Crystal  System  Method  Remark  Contact density N/A for Al(film)–Al(electrode) pairs [per nm²]  Minimum Al–Al contact distance across the film/electrode interface [Å]  Average Al(film)–Al(electrode) contact distance [Å]  Number of contacts from film Sc to electrode Al, normalized by interface area [per nm²]  Shortest Sc(film)–Al(electrode) distance [Å]  Mean interfacial bond length between film Sc and electrode Al [Å]
a shorted capacitor of wurtzite Al0.67Sc0.33N (0001) between Mo(110) electrodes  8 cation planes thick, ordered alloy with zigzag chains of the rarer cation, bcc Mo strained to fit the film, abrupt single-domain model, with Al in place of the metal of the electrode's first plane at its top interface, polarized toward the top interface, at the interface that the polarization points toward  r2SCAN+rVV10  not checked against measurements; an electrode reconstructed  4.8  2.77  2.79  9.6  3.05  3.17